{"formula": "SiO₂ (amorphous, free surface OH: 1.4 nm⁻²)", "case": "etch step (*O)2Si(OH)2 + H2O(g) + H2O(g) → (*O)Si(OH)3 + *OH + H2O(g) (H2O breaking the Si-O back bond, with a second H2O as the proton's relay; once the site has reacted with 1 H2O), Si site with initial Si-O bond lengths of 1.61, 1.63, 1.63 and 1.64 Å, cleavage of the 1.61 Å bond, 1.45 nm² surface cell", "xc": "transition-state theory on HSE06-D3(BJ)//r²SCAN+rVV10 with a ωB97M-V cluster correction", "remark": "r2SCAN+rVV10 missed its lab check on barriers; a higher saddle may lie on the way; one patch of a glass that a learned potential made; one site of one small amorphous model; the barrier may be largely the molecule's release from another site; the saddle may be that of another motion; the surface is metastable, as it has a lower form", "log10 k (k in s⁻¹, reaction from the adsorbed state, 25 °C)": -29.1, "log10 k (k in s⁻¹, reaction from the adsorbed state, 250 °C)": -10.9, "log10 k (k in s⁻¹, reaction from the adsorbed state, 600 °C)": -1.2}